Compound	Space group	Functional	Remark	Result
Ce₂CI₂	R3̄m, no. 166	HSE06	-	theoretical band gap 0.79 eV
RbIF₆	R3̄, no. 148	r2SCAN shifted to the HSE06 gap + SOC	-	refractive index at long wavelengths 1.66; electronic permittivity 2.77; refractive index at 589 nm 1.70; birefringence at long wavelengths 0.018; birefringence at 589 nm 0.014; Abbe number 24
Ca₄Ag₃In	R3̄m, no. 166	r2SCAN	-	permittivity at 633 nm (ε1) -6.0; permittivity at 633 nm (ε2) 4.1
ZrIn₅	Cm, no. 8	r2SCAN	-	theoretical band gap 0.00 eV
BaIr2GaSi	P4/nmm	r2SCAN	-	interband ε2 (3 eV) 14; interband ε2 (5 eV) 6.1
Mn2ZrS4	P4122	r2SCAN	-	electron mass (in the ab plane) 0.43 m_e; electron mass (along c) 0.39 m_e
C₂₆H₃₀N₈NiS₄	P1̄, no. 2	HSE06	-	theoretical band gap 2.36 eV
MgAg₂Au	P4/mmm, no. 123	r2SCAN	-	states at the Fermi level per eV per atom of its element (Ag 4d) 0.042; states at the Fermi level per eV per atom of its element (Au 5d) 0.061
AlZr₆N₄	Cmcm, no. 63	HSE06	-	theoretical band gap 0.00 eV
Y4Ga3Al	Pmm2	r2SCAN	-	resistivity times mean free path along worst axis 38.1 ×10⁻¹⁶ Ω m²; spin polarisation of current 28 %
Fe₁₁TiO₁₆	Pnnm, no. 58	r2SCAN+U	-	magnetisation 0.39 T
Nd₂Zn₅Sn	Cmcm, no. 63	r2SCAN	metallic, and in good metals electrons carry most of the heat	electronic thermal conductivity by Wiedemann Franz at 300 K 13 W/(m K); bulk over shear modulus 1.54; longitudinal sound speed 4.40 km/s; transverse sound speed 2.59 km/s; mean sound speed 2.87 km/s; Debye temperature 312 K; minimum lattice thermal conductivity 0.71 W/(m K)
Cu₂MnGeTe₂S₂	C2, no. 5	r2SCAN	-	mean spins with what they induce (Mn) 5 μB
TlIn2GaCl4	P2/m	r2SCAN+rVV10	-	electron density of states mass 0.36 m_e; effective density of conduction states at 300 K 5.5e+18 per cm³; distance to the next conduction band 0.07 eV; hole mass 0.40 m_e; hole density of states mass 0.54 m_e; effective density of valence states at 300 K 1e+19 per cm³
SrPd₃Cu₂	P6/mmm, no. 191	r2SCAN	-	shear modulus 50.2 GPa; Young's modulus 131 GPa; Poisson ratio 0.31; density 8.48 g/cm³; hydrostatic bulk modulus 113 GPa; universal anisotropy index 0.05
YPd₂Au₅	Pbam, no. 55	r2SCAN	-	interband ε2 (0.5 eV) 84; interband ε2 (0.75 eV) 51; interband ε2 (1 eV) 39; interband ε2 (1.25 eV) 29; interband ε2 (1.5 eV) 23; interband ε2 (2 eV) 16